{"compound": "aqueous oxidation of the Si-H bond of Si-H at a corner of a ten-atom cage cut from silicon and capped with H, as on a (111) face (a cluster model of silicon) by HO2⁻", "system": "3 additional explicit water molecules, 1 M etchant, stepwise oxidation", "method": "ωB97M-V/C-PCM//B3LYP-D4", "remark": "this method missed its lab check", "Gibbs energy of the reactant complex relative to the separated reactants (25 °C) [kJ/mol]": 27.7, "Gibbs energy of the first transition state relative to the separated reactants (Si-O forms, 25 °C) [kJ/mol]": 30.8, "Gibbs energy of the intermediate relative to the separated reactants (adduct, 25 °C) [kJ/mol]": 11.6, "Gibbs energy of the product complex relative to the separated reactants (25 °C) [kJ/mol]": -410.8}
{"compound": "the aqueous cleavage of the Si-N bond of Si(OH)3-N(CH3)2 (a cluster model of SiCN) by F⁻", "system": "3 further explicit waters, etchant at 1 mol/L, associative path", "method": "ωB97M-V/SMD//B3LYP-D4", "remark": "this method missed its lab check", "Gibbs energy of the reactant complex relative to the separated reactants (25 °C) [kJ/mol]": 17.5, "Gibbs energy of the first transition state relative to the separated reactants (Si-F forms, 25 °C) [kJ/mol]": 46.9, "Gibbs energy of the intermediate relative to the separated reactants (adduct, 25 °C) [kJ/mol]": 1.9, "Gibbs energy of the second transition state relative to the separated reactants (Si-N breaks, 25 °C) [kJ/mol]": 4.4, "Gibbs energy of the product complex relative to the separated reactants (25 °C) [kJ/mol]": -15.4}
{"compound": "aqueous Si-O hydrolysis of low-k OSG (cluster model Si(OSiH3)(CH3)2-OSiH3)", "system": "associative mechanism, in pure water, 3 extra water molecules treated explicitly", "method": "ωB97M-V/C-PCM//B3LYP-D4", "remark": "this method missed its lab check", "Gibbs energy of the reactant complex relative to the separated reactants (25 °C) [kJ/mol]": 33.8, "Gibbs energy of the first transition state relative to the separated reactants (Si-O forms, 25 °C) [kJ/mol]": 128.5, "Gibbs energy of the first intermediate relative to the separated reactants (adduct, 25 °C) [kJ/mol]": 120.3, "Gibbs energy of the second intermediate relative to the separated reactants (adduct, 25 °C) [kJ/mol]": 138.1, "Gibbs energy of the product complex relative to the separated reactants (25 °C) [kJ/mol]": 38.6}
{"compound": "the aqueous cleavage of the Si-C bond of Si(CH3)2(OH)-CH3 (a cluster model of a low-k organosilicate) by acid hydrolysis with H3O⁺", "system": "3 further explicit waters, etchant at 1 mol/L, dissociative path", "method": "ωB97M-V/SMD//B3LYP-D4", "remark": "this method missed its lab check; probably too high, as the hydronium must stay beside the bond", "Gibbs energy of the reactant complex relative to the separated reactants (25 °C) [kJ/mol]": 29.7, "Gibbs energy of the first transition state relative to the separated reactants (Si-C breaks and 2 H transfers, 25 °C) [kJ/mol]": 159.4, "Gibbs energy of the first intermediate relative to the separated reactants (with the bond broken and nothing in its place, 25 °C) [kJ/mol]": 113.4, "Gibbs energy of the second intermediate relative to the separated reactants (with the bond broken and nothing in its place, 25 °C) [kJ/mol]": 115.3, "Gibbs energy of the product complex relative to the separated reactants (25 °C) [kJ/mol]": -64.9}
{"compound": "wet-etch step in which aqueous OH⁻ breaks the W-O bond of the WO3 cluster model WO2(OH)-OWO2OH", "system": "hydrolysis reaction, 3 additional explicit waters, etchant concentration 1 mol/L", "method": "ωB97M-V/C-PCM//B3LYP-D4", "remark": "this method missed its lab check; includes the metal's uptake of water; the metal may hold too few waters; forms with a further bridge, which can be much lower, were left out", "Gibbs energy of the reactant complex relative to the separated reactants (25 °C) [kJ/mol]": -162.1, "Gibbs energy of the transition state relative to the separated reactants (W-O breaks, 25 °C) [kJ/mol]": -102.8, "Gibbs energy of the product complex relative to the separated reactants (25 °C) [kJ/mol]": -98.7}
{"compound": "Si–N bond cleavage in the silicon oxynitride cluster model Si(OSiH3)(NH2)2-NHSiH3 by HF in aqueous solution", "system": "with 3 extra explicit water molecules and 1 M etchant, via an associative route", "method": "PBE0-D3(BJ)/SMD//B3LYP-D4", "remark": "this method missed its lab check", "Gibbs energy of the reactant complex relative to the separated reactants (25 °C) [kJ/mol]": 5.3, "Gibbs energy of the first transition state relative to the separated reactants (Si-F forms, 25 °C) [kJ/mol]": 17.5, "Gibbs energy of the first intermediate relative to the separated reactants (adduct, 25 °C) [kJ/mol]": -37.3, "Gibbs energy of the second transition state relative to the separated reactants (Si-O forms and 2 H transfers, 25 °C) [kJ/mol]": 24.5, "Gibbs energy of the second intermediate relative to the separated reactants (adduct, 25 °C) [kJ/mol]": -55.4, "Gibbs energy of the third intermediate relative to the separated reactants (adduct, 25 °C) [kJ/mol]": -20.6}
{"compound": "the aqueous cleavage of the Ga-P bond of Ga(OH)2(H2O)-PH2 (a cluster model of GaP) by H3PO4", "system": "3 further explicit waters, etchant at 1 mol/L, a path on which the metal first binds the new group", "method": "PBE0-D3(BJ)/SMD//B3LYP-D4", "remark": "this method missed its lab check; includes the metal's uptake of water; the metal may hold too few waters", "Gibbs energy of the reactant complex relative to the separated reactants (25 °C) [kJ/mol]": -30.4, "Gibbs energy of the first transition state relative to the separated reactants (Ga-O forms, 25 °C) [kJ/mol]": -1.6, "Gibbs energy of the first intermediate relative to the separated reactants (with the bond whole and a new group other than water on the metal, 25 °C) [kJ/mol]": -48.4, "Gibbs energy of the second transition state relative to the separated reactants (2 H transfers, 25 °C) [kJ/mol]": 11.7, "Gibbs energy of the second intermediate relative to the separated reactants (with the bond whole and a new group other than water on the metal, 25 °C) [kJ/mol]": -19.1, "Gibbs energy of the product complex relative to the separated reactants (25 °C) [kJ/mol]": -38.0}
{"compound": "the aqueous cleavage of the Si-N bond of SiF3-N(SiH3)2 (a cluster model of silicon nitride) by HF2⁻", "system": "3 further explicit waters, etchant at 1 mol/L, associative path", "method": "LC-ωPBE-D3(BJ)/SMD//B3LYP-D4", "remark": "this method missed its lab check", "Gibbs energy of the reactant complex relative to the separated reactants (25 °C) [kJ/mol]": 33.4, "Gibbs energy of the first intermediate relative to the separated reactants (adduct, 25 °C) [kJ/mol]": -18.4, "Gibbs energy of the second transition state relative to the separated reactants (Si-F forms and H transfer, 25 °C) [kJ/mol]": 14.4, "Gibbs energy of the second intermediate relative to the separated reactants (adduct, 25 °C) [kJ/mol]": -1.5, "Gibbs energy of the third transition state relative to the separated reactants (2 H transfers, 25 °C) [kJ/mol]": 2.0, "Gibbs energy of the third intermediate relative to the separated reactants (adduct, 25 °C) [kJ/mol]": -60.5}
{"compound": "F⁻-induced In–N bond scission in the InN model cluster In(OH)F(H2O)-NHIn(OH)2(H2O) in water", "system": "microsolvated by 3 extra waters, 1 mol/L etchant, metal binds the entering ligand first", "method": "LC-ωPBE-D3(BJ)/SMD//B3LYP-D4", "remark": "this method missed its lab check; includes the metal's uptake of water; the metal may hold too few waters; forms with a further bridge, which can be much lower, were left out", "Gibbs energy of the reactant complex relative to the separated reactants (25 °C) [kJ/mol]": -4.4, "Gibbs energy of the first transition state relative to the separated reactants (In-F forms, 25 °C) [kJ/mol]": 25.6, "Gibbs energy of the intermediate relative to the separated reactants (with the bond whole and a new group other than water on the metal, 25 °C) [kJ/mol]": -11.6, "Gibbs energy of the second transition state relative to the separated reactants (In-N breaks, 25 °C) [kJ/mol]": 55.0, "Gibbs energy of the product complex relative to the separated reactants (25 °C) [kJ/mol]": -13.9}
{"compound": "Si-N bond breaking by aqueous N(CH3)4⁺/OH⁻ etchant in the Si nitride model cluster Si(OH)3-NH2", "system": "3 extra explicit H2O, [preassociated etchant] = 1 M, associative mechanism", "method": "ωB97M-V/SMD//B3LYP-D4", "remark": "this method missed its lab check", "Gibbs energy of the reactant complex relative to the separated reactants (25 °C) [kJ/mol]": -11.8, "Gibbs energy of the first transition state relative to the separated reactants (Si-O forms, 25 °C) [kJ/mol]": 37.2, "Gibbs energy of the first intermediate relative to the separated reactants (adduct, 25 °C) [kJ/mol]": 16.7, "Gibbs energy of the second transition state relative to the separated reactants (H transfer, 25 °C) [kJ/mol]": 24.5, "Gibbs energy of the second intermediate relative to the separated reactants (adduct, 25 °C) [kJ/mol]": -0.7, "Gibbs energy of the third intermediate relative to the separated reactants (adduct, 25 °C) [kJ/mol]": -9.3}
{"compound": "Ge–O bond scission in Ge(OH)F2-OGe(OH)3, a molecular model of GeO2, via acidic hydrolysis with H3O⁺ in water", "system": "with 3 extra explicit water molecules and 1 M etchant, via an associative route", "method": "ωB97M-V/C-PCM//B3LYP-D4", "remark": "this method missed its lab check; probably too high, as the hydronium must stay beside the bond", "Gibbs energy of the reactant complex relative to the separated reactants (25 °C) [kJ/mol]": 44.6, "Gibbs energy of the first transition state relative to the separated reactants (Ge-O forms, 25 °C) [kJ/mol]": 57.9, "Gibbs energy of the first intermediate relative to the separated reactants (adduct, 25 °C) [kJ/mol]": 32.6, "Gibbs energy of the second transition state relative to the separated reactants (Ge-O forms, 25 °C) [kJ/mol]": 65.2, "Gibbs energy of the second intermediate relative to the separated reactants (adduct, 25 °C) [kJ/mol]": 20.9, "Gibbs energy of the third intermediate relative to the separated reactants (adduct, 25 °C) [kJ/mol]": 18.4}
{"compound": "aqueous Si–Ge oxidation reaction between H2O2 and the SiH2(OH)–Ge(GeH3)3 molecular cluster model of SiGe", "system": "3 additional explicit water molecules, 1 M etchant, stepwise oxidation", "method": "ωB97M-V/SMD//B3LYP-D4", "remark": "this method missed its lab check", "Gibbs energy of the reactant complex relative to the separated reactants (25 °C) [kJ/mol]": 23.7, "Gibbs energy of the first intermediate relative to the separated reactants (adduct, 25 °C) [kJ/mol]": 79.5, "Gibbs energy of the second intermediate relative to the separated reactants (adduct, 25 °C) [kJ/mol]": 37.8, "Gibbs energy of the third transition state relative to the separated reactants (Ge-O forms, Si-Ge breaks, O-O breaks and H transfer, 25 °C) [kJ/mol]": 86.9, "Gibbs energy of the product complex relative to the separated reactants (25 °C) [kJ/mol]": -423.2}
{"compound": "aqueous cleavage of the Si-O bond of Si(CH3)3-OSi(OH)3 (a cluster model of a silylated oxide or low-k film) by HF with H3O⁺", "system": "1 M pre-complexed etchant, +3 explicit H2O, direct reaction, no adduct formed", "method": "LC-ωPBE-D3(BJ)/SMD//B3LYP-D4", "remark": "this method missed its lab check", "Gibbs energy of the reactant complex relative to the separated reactants (25 °C) [kJ/mol]": 24.3, "Gibbs energy of the transition state relative to the separated reactants (Si-F forms, Si-O breaks and 3 H transfers, 25 °C) [kJ/mol]": 97.5, "Gibbs energy of the product complex relative to the separated reactants (25 °C) [kJ/mol]": 17.6}
{"compound": "Si-O bond-breaking step in PSG wet etching by aqueous HF (cluster model Si(OH)3-OPO(OH)2)", "system": "with 3 extra explicit water molecules and 1 M etchant, via an associative route", "method": "r2SCAN-D4/SMD//B3LYP-D4", "remark": "this method missed its lab check", "Gibbs energy of the reactant complex relative to the separated reactants (25 °C) [kJ/mol]": -23.6, "Gibbs energy of the first transition state relative to the separated reactants (Si-F forms and H transfer, 25 °C) [kJ/mol]": 14.5, "Gibbs energy of the intermediate relative to the separated reactants (adduct, 25 °C) [kJ/mol]": -27.0, "Gibbs energy of the second transition state relative to the separated reactants (Si-O breaks, 25 °C) [kJ/mol]": -12.3, "Gibbs energy of the product complex relative to the separated reactants (25 °C) [kJ/mol]": -37.7}
{"compound": "the aqueous cleavage of the Si-C bond of Si(OH)F2-CH2SiH3 (a cluster model of SiC or SiCO) by HF", "system": "3 further explicit waters, etchant at 1 mol/L, associative path", "method": "DLPNO-CCSD(T)/CBS//B3LYP-D4 plus ωB97M-V/SMD solvation", "remark": "this method missed its lab check", "Gibbs energy of the reactant complex relative to the separated reactants (25 °C) [kJ/mol]": 25.0, "Gibbs energy of the first transition state relative to the separated reactants (Si-F forms and 2 H transfers, 25 °C) [kJ/mol]": 56.0, "Gibbs energy of the intermediate relative to the separated reactants (adduct, 25 °C) [kJ/mol]": 26.8, "Gibbs energy of the second transition state relative to the separated reactants (Si-C breaks and H transfer, 25 °C) [kJ/mol]": 156.4, "Gibbs energy of the product complex relative to the separated reactants (25 °C) [kJ/mol]": -49.5}
{"compound": "hydrolysis of the Si–O bond in the SiO2 cluster model Si(OSiH3)3-OSiH3 by H2O in aqueous solution", "system": "associative mechanism, in pure water, 3 extra water molecules treated explicitly", "method": "PBE0-D3(BJ)/SMD//B3LYP-D4", "remark": "this method missed its lab check", "Gibbs energy of the reactant complex relative to the separated reactants (25 °C) [kJ/mol]": 28.5, "Gibbs energy of the first intermediate relative to the separated reactants (adduct, 25 °C) [kJ/mol]": 65.5, "Gibbs energy of the second intermediate relative to the separated reactants (adduct, 25 °C) [kJ/mol]": 87.2, "Gibbs energy of the product complex relative to the separated reactants (25 °C) [kJ/mol]": 27.0}